ωB97M-V/SMD//B3LYP-D4 run on fourth intermediate in the aqueous cleavage of the Si-Sn bond of SiH2(OH)-SnH3 (a cluster model of SiGeSn) by HF2⁻, 3 further explicit waters, etchant at 1 mol/L, associative path; at this point: with the bond broken and a new group on the center finished: IAO atomic charge at the Si centre = 1.46 e, IAO charge on the leaving Sn = -0.19 e
ωB97M-V/SMD//B3LYP-D4 run on second intermediate in the aqueous cleavage of the Si-Si bond of Si(SiH3)(OH)2-SiH3 (a cluster model of silicon) by HF2⁻, 6 further explicit waters, etchant at 1 mol/L, associative path; at this point: with the bond broken and a new group on the center finished: IAO atomic charge at the Si centre = 1.58 e, IAO charge on the leaving Si = -0.23 e, Wiberg bond index (WBI) for the new Si-F bond = 0.60
ωB97M-V/SMD//B3LYP-D4 run on third transition state in the aqueous cleavage of the Si-H bond of Si(CH3)3-H (a cluster model of hydrogen-rich SiC or SiCO) by OH⁻, 3 further explicit waters, etchant at 1 mol/L, associative path; at this point: H transfer finished: IAO atomic charge at the Si centre = 1.57 e, IAO charge on the leaving H = -0.53 e
ωB97M-V/SMD//B3LYP-D4 run on the second intermediate in the aqueous cleavage of the Si-Sb bond of SiF3-SbH2 (a cluster model of antimony-doped silicon) by water, 3 further explicit waters, in pure water, associative path; at this point: with the bond broken and a new group on the center finished: IAO atomic charge at the Si centre = 2.12 e, IAO charge on the leaving Sb = -0.46 e, Wiberg bond index (WBI) for the new Si-O bond = 0.84
ωB97M-V/SMD//B3LYP-D4 run on third transition state in the aqueous cleavage of the Si-Si bond of Si(OH)F-Si on an edge of a ten-atom cage cut from silicon and capped with H, as on a (100) face (a cluster model of silicon) by NH2O⁻, 3 further explicit waters, etchant at 1 mol/L, associative path; at this point: H transfer finished: IAO atomic charge at the Si centre = 1.59 e, IAO charge on the leaving Si = -0.20 e
ωB97M-V/SMD//B3LYP-D4 run on fourth intermediate in the aqueous cleavage of the Si-Ge bond of SiF3-Ge(SiH3)3 (a cluster model of SiGe) by F⁻, 3 further explicit waters, etchant at 1 mol/L, associative path; at this point: with the bond broken and a new group on the center finished: IAO atomic charge at the Si centre = 2.06 e, IAO charge on the leaving Ge = -0.59 e, Wiberg bond index (WBI) for the new Si-O bond = 0.67
ωB97M-V/SMD//B3LYP-D4 run on the fourth intermediate in the aqueous cleavage of the Si-Si bond of SiH(NH2)2-SiH3 (a cluster model of silicon-rich nitride) by water, 3 further explicit waters, in pure water, associative path; at this point: with the bond broken and a new group on the center finished: IAO atomic charge at the Si centre = 1.58 e, IAO charge on the leaving Si = -0.29 e
ωB97M-V/SMD//B3LYP-D4 run on the intermediate in the aqueous cleavage of the Si-Ge bond of Si(GeH3)2(OH)-GeH3 (a cluster model of SiGe) by water (helped by NH3), 3 further explicit waters, etchant at 1 mol/L, direct path with no adduct; at this point: with the bond broken and a new group on the center finished: IAO atomic charge at the Si centre = 1.10 e, IAO charge on the leaving Ge = -0.37 e